Calculated properties

At the DFT (r2SCAN) level, Fe7Pt9 (I4/mmm) (remark: not the ground state) shows an enthalpy of formation of -0.22 eV/atom.

At the rev-vdW-DF2 level, AlB4As3P2 (Fmm2) shows a density of states within about 0.2 eV of the Fermi energy of 0.087 states/eV per atom.